At the the RPA on the rivals' mixture (on r²SCAN's orbitals) level, ordered Ge₀.₅Si₀.₅O₂ [I4̄] shows an energy above the mixture of competing phases (RPA) of 67 meV atom⁻¹.